First-principles data

We ran r2SCAN meta-GGA on aluminum substituting for magnesium in VMg2O4 [Fd-3m, No. 227] (1 out of 8) and found that its density of states within about 0.4 eV of the Fermi level is 0.247 states/eV per atom, its spin polarisation near the Fermi level is 100 %, its net spin moment of the cell is 5 μB and its largest spin moment on one atom is 1.189 μB. We ran r2SCAN+D3(BJ) on a neutral missing boron atom (next to 4 P) in Al3B3P4As2 [P3m1, No. 156] (48-atom supercell, referenced to the pure elements) (remark: doubtful) and found that its defect formation energy is 2.34 eV. When the (001) surface of Ta4SiSe8 [F-43m] (5.2 Å film) is calculated with DFT-LDA, the work function is 4.80 eV. When Zn5Au2Ir(100) surface [I4/mmm, No. 139] (6.0 Å thick) is calculated with MACE-MPA-0 (machine-learned potential) (remark: doubtful: the cells may differ in a second way, such as a distortion that only some of them made, so their differences needn't come from the stated change), the surface energy is 1.03 J/m2. We ran HSE06 hybrid DFT on a neutral scandium-on-chromium antisite in CrScS3 [R-3, No. 148] (30-atom supercell) and found that its mean outward shift of the defect site's first shell of neighbours is 0.112 Å and its largest shift of a host atom is 0.122 Å. We ran DFT-LDA on calcium substituting for ruthenium in Al2Ru [Fddd, No. 70] (1 out of 8) and found that its largest spin moment on one atom is 0.000 μB. We ran r2SCAN meta-GGA on the (010) surface of RbKPt2O4 [Amm2] (11.8 Å film) and found that its density of states within about 0.2 eV of the Fermi level is 0.527 states/eV per atom. We ran r2SCAN meta-GGA on a neutral missing copper atom in cuprous chromite (CuCrO2) [Cmcm, No. 63] (32-atom supercell) (remark: doubtful: the moment doesn't fit the electron count, so bands are partly filled on this k-mesh) and found that its calculated widest gap near the Fermi level is 2.065 eV and its calculated gap between filled and empty levels is 0.000 eV. When undoped CuCrO2 (R-3m) is measured, the band gap is 3.2 eV. We ran OFR2 on Nb5Te4 [I4/m, No. 87] and found that its density of states within about 0.4 eV of the Fermi level is 0.654 states/eV per atom. When ordered Ga0.2Al0.8P0.2Sb0.8(100) surface [Imm2, No. 44] (8.5 Å thick) is calculated with DFT-LDA, the electron affinity is 4.33 eV. We ran SevenNet-l3i5 (machine-learned potential) on silver substituting for ruthenium in IrRuYB2 [I-4m2, No. 119] (1 out of 5) and found that its substitution energy is 1.84 eV. When Si2C3 [Cm, No. 8] is calculated with r2SCAN meta-GGA, the calculated widest gap near the Fermi level is 0.965 eV and the calculated gap between filled and empty levels is 0.965 eV. When ordered In1.5Ga0.5NAs(010) surface [Cm, No. 8] (5.7 Å thick) is calculated with DFT (PBEsol), the surface energy is 0.74 J/m2. We ran optPBE-vdW on NiAl7Cu4O16 [C222_1, No. 20] (middle impurity pair) and found that its density of states within about 0.4 eV of the Fermi level is 0.421 states/eV per atom, its spin polarisation near the Fermi level is -64.63 %, its net spin moment of the cell is 5.998 μB and its largest spin moment on one atom is 0.569 μB. We ran r2SCAN meta-GGA on a (100)-oriented film of AlInSrTe4 (thickness: approx. 12 Å, indexing: ordered cell) and found that its ionization energy is 5.84 eV. When MnBiSe3(010) surface [P2_1/m, No. 11] (12.7 Å thick) is calculated with DFT (PBEsol), the mean distance to the nearest neighbour is 2.519 Å, the distance between the film's outermost nuclei is 11.82 Å and the shortest distance between two atoms is 2.308 Å. We ran r2SCAN meta-GGA on a neutral Y vacancy (next to 3 Mg, 12 Rh and 1 Y) in MgY3Rh8 [Cm] (36-atom cell) and found that its mean outward shift of the defect site's first shell of neighbours is -0.146 Å and its largest shift of a host atom is 0.908 Å. We ran r2SCAN+rVV10 on ordered RbCl0.8I0.2(110) surface [I4/mmm, No. 139] (10.1 Å thick) and found that its electron affinity is 1.08 eV. We ran DFT-LDA on ScTi3 [Pmmn] and found that its density of states within about 0.2 eV of the Fermi level is 1.092 states/eV per atom. When iodine substituting for tellurium in WC-type zirconium monotelluride (1 out of 18) is calculated with rMS-RPBEl, the density of states within about 0.4 eV of the Fermi level is 0.350 states/eV per atom. We ran HSE06 hybrid DFT on chromium substituting for germanium in Hf3Ge2 [P4/mbm, No. 127] (1 out of 12) (remark: doubtful: it includes the strain energy of another functional's geometry) and found that its substitution energy is 4.06 eV. We ran DFT (PBEsol) on cadmium substituting for silver (site 1 of 2) in TiCrAgS4 [P2/m, No. 10] (1 out of 4) (remark: doubtful: the moment doesn't fit the electron count, so bands are partly filled on this k-mesh) and found that its calculated gap between filled and empty levels is 0.000 eV. We ran DFT (PBEsol) on AlPd2Zr2Sb [I-42d, No. 122] and found that its elastic Debye temperature is 344.4 K. We ran r2SCAN meta-GGA on rhenium substituting for palladium (site 2 of 2) in D022 Pd3Ta [I4/mmm, No. 139] (x_Re = 3.7%) and found that its density of states within about 0.4 eV of the Fermi level is 0.465 states/eV per atom. We ran r2SCAN meta-GGA on a neutral missing carbon atom (next to 3 Cr and 3 Ta) in Al2Cr3TaC2 [P3m1, No. 156] (32-atom supercell) and found that its mean outward shift of the defect site's first shell of neighbours is -0.090 Å and its largest shift of a host atom is 0.163 Å. When iron substituting for platinum in Ga8Pt6Ge [R-3, No. 148] (1 out of 12) is calculated with DFT-LDA, the density of states within about 0.4 eV of the Fermi level is 0.260 states/eV per atom. When NbNiO4(001) surface [C2/m, No. 12] (12.2 Å thick) is calculated with r2SCAN+rVV10, the density of states within about 0.2 eV of the Fermi level is 0.127 states/eV per atom, the spin polarisation near the Fermi level is 94.31 % and the largest spin moment on one atom is 1.190 μB. We ran r2SCAN+rVV10 on ScCsS2 [P6_3/mmc, No. 194] and found that its calculated smallest direct gap is 2.912 eV. We ran HSE06 hybrid DFT on MnInF3(100) surface [Ama2, No. 40] (8.1 Å thick) (remark: not the ground state) and found that its largest spin moment on one atom is 4.338 μB. We ran r2SCAN meta-GGA on Li2RbSbBr6 [R-3, No. 148] and found that its mean electron mass is 0.85 m_e. We ran AM05 on a neutral missing indium atom (site 2 of 2) in In4CuAg [Fmmm, No. 69] (24-atom supercell) and found that its density of states within about 0.4 eV of the Fermi level is 0.388 states/eV per atom. When L12-ordered Pt3Co(111) surface (11.1 Å thick) is calculated with r2SCAN meta-GGA, the work function is 5.32 eV.